Simulation summary

When ordered PdAl₀.₅Ga₀.₅ (P4/mmm) is calculated with DFT-r2SCAN (remark: doubtful), the energy of mixing from PdAl and PdGa in the Pm-3m structure is 5.618 meV/atom. When VSe₂ (vanadium diselenide) (P6₃mc) is calculated with HSE06+D3(BJ), the formation energy is -0.83 eV/atom.